compound	symmetry	system	theory	remark	surface energy γ [J/m²]
IrLaSbO(100) surface	P4/nmm, #129	10.5 Å thin film	DFT-r2SCAN	-	1.05
Al₃IrRu₂Sc₃(10-10) surface	P-62m, #189	11.7 Å thin film	r2SCAN+SOC	-	1.70
CdSn4Se5	I4/m	(100) surface, 18.6 Å film	WC	doubtful: it includes the strain energy of another functional's geometry	0.54
PdFr₂H₆(110) surface	Fm-3m, #225	9.6 Å thin film	DFT-HSE06	-	0.15
Zn₃Ta(0001) surface	P6₃/mmc, #194	20.0 Å thin film	optB86b-vdW	doubtful: it includes the strain energy of another functional's geometry	2.00
SnPtCa(10-10) surface	P-62m, #189	19.1 Å thin film	SG4	doubtful: it includes the strain energy of another functional's geometry	1.07
CaKBrI₂(010) surface	P2₁/m, #11	9.2 Å thin film	SCAN+rVV10	doubtful: it includes the strain energy of another functional's geometry	0.26
PdCo₅(10-10) surface	P-3m1, #164	8.8 Å thin film	DFT-HSE06	doubtful: it includes the strain energy of another functional's geometry	1.60
YbZn2As2	P-3m1	(11-20) surface, 6.2 Å film	HISS	doubtful: it includes the strain energy of another functional's geometry	0.81
Rb₂TeSe₂(110) surface	Cmc2₁, #36	6.3 Å thin film	DFT-HSE06	-	0.14
half-Heusler HfRhAs	F-43m	(110) surface, 6.4 Å film	DFT (LDA)	doubtful: it includes the strain energy of another functional's geometry	2.05
Cu₃Ni₂Ru₂(11-20) surface	R3m, #160	3.9 Å thin film	DFT-r2SCAN	doubtful	2.24
Ca₄SrS₅(110) surface	C2/m, #12	11.4 Å thin film	DFT-PBEsol	-	1.11
In₂Se(10-10) surface	P-3m1, #164	10.5 Å thin film	DFT (LDA)	doubtful: it includes the strain energy of another functional's geometry	0.46
PtIr₂(100) surface	I4/mmm, #139	6.8 Å thin film	HSEsol+SOC	doubtful: it includes the strain energy of another functional's geometry	3.03
GeO₂(010) surface	Cc, #9	4.5 Å thin film	DFT-r2SCAN	-	0.49
AlSr₂O₄(001) surface	I4/mmm, #139	6.2 Å thin film	HISS	doubtful: it includes the strain energy of another functional's geometry	0.61
Mo₆Ta(0001) surface	R-3m, #166	12.7 Å thin film	DFT-r2SCAN	-	3.43
NaCuF3	Pnma	(100) surface, 8.3 Å film	DFT-HSE06	-	0.28
CuZrSi(001) surface	Pnma, #62	3.6 Å thin film	DFT-HSE06	doubtful: it includes the strain energy of another functional's geometry	2.13
Pt₃Zr₂Si₄(110) surface	Cmce, #64	10.1 Å thin film	mBEEF	doubtful: it includes the strain energy of another functional's geometry	1.50
AlLaGe₂(001) surface	Cmcm, #63	11.8 Å thin film	DFT (LDA)	doubtful: it includes the strain energy of another functional's geometry	0.67
Ni₂Ge₃O₈(100) surface	C2/m, #12	14.1 Å thin film	DFT-PBEsol	-	0.48
AgSr₄(101) surface	I4/m, #87	11.2 Å thin film	PET-OMat-S (machine-learned potential)	-	0.38